With vdW-DF3-opt2, we obtain for a neutral scandium vacancy (V_Sc) (next to 2 Ge, 10 Sc and 3 Te) in hexagonal Ge3Sc10Te3 in P-62m, no. 189 (relative to the pure elements, supercell of 32 atoms) (remark: doubtful: it includes the strain energy of another functional's geometry) a defect formation enthalpy ΔHf of 1.7 eV.
Calculations on a two-dimensional structure of tetragonal ytterbium oxide bromide (YbOBr) in P4/nmm, no. 129 (3-layer stack) with vdW-DF2 (remark: 4f levels left out) yield a VBM depth below vacuum of 7.6 eV.
With N12-SX, we obtain for cubic Cs2H6NaSc(1 1 0) surface in Fm-3m, no. 225 (6.3 Å thick layer) a VBM depth below vacuum of 5.2 eV.
Calculations on a two-dimensional structure of rhombohedral S2Sb2Te in R3m, no. 160 (1-layer-thick film) with PBEsol+D3(BJ) yield a hole effective mass (harmonic mean over directions) of 0.577 m0.
With DD-RSH-CAM, we obtain for manganese substituting for indium (Mn_In) in 3R-silver indium oxide (1 of 7 replaced) a calculated occupied-unoccupied gap of 2.470 eV, a net spin magnetization integrated over the cell of 4 Bohr magnetons and a max. atomic spin moment ms of 3.697 Bohr magnetons.
With r²SCAN, we obtain for sulfur substituting for phosphorus (S_P) in rocksalt indium(III) phosphide in Fm-3m, no. 225 (1 of 16 replaced) a density of electronic states g(E) within roughly 0.4 eV on either side of the Fermi level of 0.409 states/eV per atom.
Calculations on a neutral arsenic interstitial (As_i) in monoclinic As3Ga7P3Sb in Cm, no. 8 (42-site supercell) with HSE yield a calculated occupied-unoccupied gap of 0.000 eV.
Calculations on arsenic substituting for gold (As_Au) in tetragonal Au2Nb3 in I4/mmm, no. 139 (1 of 10 replaced) with HSEsol yield a density of electronic states g(E) within roughly 0.4 eV on either side of the Fermi level of 0.438 states/eV per atom.
With HSE, we obtain for the (1 0 0) surface of tetragonal lead diselenide (PbSe2) in I4/mcm, no. 140 (9.6 Å thick layer) a calculated band gap of 0.3 eV.
With r²SCAN, we obtain for a neutral As-on-Cd antisite (4-fold site) in KCd4As3 in R-3m (32-atom cell) a density of electronic states g(E) within roughly 0.4 eV on either side of the Fermi level of 0.119 states/eV per atom.
Calculations on trigonal CrNTa(10-10) surface in P31m, no. 157 (8.7 Å thick layer) with GGA-PBEsol yield a density of electronic states g(E) within roughly 0.2 eV on either side of the Fermi level of 0.732 states/eV per atom, an electron spin polarization in an energy window around EF of -2.96 % and a max. atomic spin moment ms of 0.873 Bohr magnetons.
Calculations on orthorhombic ordered Ta0.5Nb0.5W3(1 0 0) surface in Imm2, no. 44 (7.9 Å thick layer) with r²SCAN yield a density of electronic states g(E) within roughly 0.2 eV on either side of the Fermi level of 0.894 states/eV per atom.
With HSE, we obtain for trigonal CF2Y2 in P-3m1, no. 164 a volume per atom of 15 Å³ per atom.
With PET-MAD-S 1.6 (machine-learned potential), we obtain for monoclinic AuBa8In2 in C2/m, no. 12 an E_form of -0.4 eV atom⁻¹.
Calculations on neutral sulfur on the selenium site (S_Se) (site 3 of 3) in trigonal Cd5S3Se3Zn in P3m1, no. 156 (relative to the pure elements, supercell of 36 atoms) with r²SCAN yield a defect formation enthalpy ΔHf of -0.2 eV.
With rev-vdW-DF2, we obtain for monoclinic GeIn2Te4 in C2/m, no. 12 a density of electronic states g(E) within roughly 0.4 eV on either side of the Fermi level of 0.377 states/eV per atom.
Calculations on hexagonal Al3Ge2Mg3Pt(10-10) surface in P-62m, no. 189 (5.8 Å thick layer) with r2SCAN+SOC yield an E_surf of 1.1 J/m².
Calculations on tetragonal Ga2SbY in P4/mmm, no. 123 with GGA-PBEsol yield a density of electronic states g(E) within roughly 0.4 eV on either side of the Fermi level of 0.363 states/eV per atom.
With r²SCAN, we obtain for tetragonal Fe3MnNi2(1 1 0) surface in P4mm, no. 99 (4.0 Å thick layer) (remark: doubtful: this method may have relaxed the cell to another structure than the given one) an E_surf of 2.1 J/m².
Calculations on the (010) surface of Cu2ZnSiSSe3 in Cm (15.4 Å film) with HSEsol yield a calculated direct band gap of 2.058 eV.
Calculations on rhombohedral InSe2Y in R3m, no. 160 with GGA-PBEsol yield an elastic tensor component C33 of 82.99 GPa, an elastic tensor component C44 of 20.07 GPa, an isotropic Poisson ratio (VRH) of 0.281, an isotropic aggregate VP of 3.560 km/s, a S-wave velocity of the polycrystalline material of 1.963 km/s and a Debye temperature (elastic) of 216.2 K.
Calculations on hexagonal Al4BaO7 in P63/m, no. 176 with r²SCAN yield a bulk modulus B of 167 GPa.
With r2SCAN+rVV10, we obtain for In substituting for Mg in Mg2MnO3 in C2/m (1 in 8) (remark: doubtful) a net spin magnetization integrated over the cell of 0.026 Bohr magnetons and a max. atomic spin moment ms of 4.236 Bohr magnetons.
Calculations on the (100) surface of Na2HgSnSe4 in I-4 (6.7 Å film) with r²SCAN yield a VBM depth below vacuum of 6.1 eV.
With HSE, we obtain for Au substituting for Ir in TiIr2Al8 in Immm (1 in 6) a substitution energy of 1.7 eV.
With EV93, we obtain for trigonal ordered Sn0.25Si0.75O2 in P3m1, no. 156 a calculated band gap of 3.5 eV.
Calculations on tetragonal AlMn2Si in P4/mmm, no. 123 with r²SCAN yield a unit-cell parameter a of 2.919 Å, a unit-cell edge length c of 5.466 Å, a density of 5.881 g/cm³, a mean nearest-neighbour (NN) spacing of 2.444 Å and a shortest nearest-neighbor distance of 2.410 Å.
With DFT-LDA, we obtain for tetragonal CrMnV4 in P4/mmm, no. 123 a density of electronic states g(E) within roughly 0.4 eV on either side of the Fermi level of 0.898 states/eV per atom.
Calculations on a neutral calcium vacancy (V_Ca) in tetragonal Ca2Ge3Ir4Zn in P-4m2, no. 115 (30-site supercell) with BEEF-vdW yield a density of electronic states g(E) within roughly 0.4 eV on either side of the Fermi level of 0.358 states/eV per atom.
Calculations on rhombohedral NiO6Pb2Pt in R3, no. 146 with HSE (remark: not the ground state) yield a density of electronic states g(E) within roughly 0.4 eV on either side of the Fermi level of 0.003 states/eV per atom and a max. atomic spin moment ms of 1.745 Bohr magnetons.
With r²SCAN, we obtain for monoclinic ordered Si1.5Ge0.5C3 in Cm, no. 8 a density of 3.849 g/cm³, a mean nearest-neighbour (NN) spacing of 1.723 Å, a unit-cell parameter a of 10.15 Å, a lattice parameter b of 3.014 Å, a unit-cell edge length c of 7.407 Å and a β angle of the conventional unit cell of 119.3 °.
With HSE, we obtain for tetragonal Co3CuPt4(1 1 0) surface in P4/mmm, no. 123 (9.5 Å thick layer) (remark: doubtful: the cells may be in different spin or electronic states, so their differences needn't come from the stated change) a net spin moment of 1.0 μB/atom.